First-principles data

With r2SCAN+rVV10, we obtain for Zr$_{4}$TiTe$_{4}$ (space group I4/m) a density of 6.97 g/cm³, an energy above competing phases of 27 meV/atom, a cohesive energy of 5.25 eV/atom and a states at Fermi level of 0.56 per eV per atom. With r2SCAN, we obtain for Li$_{2}$MgBr$_{4}$ (space group Pmn2$_{1}$) a magnetic moment of 0.00 μB per atom. Calculations on KSnI3 (space group R3c) with HSE06 yield a theoretical least direct gap of 1.45 eV. Calculations on CaYRh$_{4}$ (space group F$\bar{4}$3m) with PBE yield a formation energy of -0.59 eV per atom.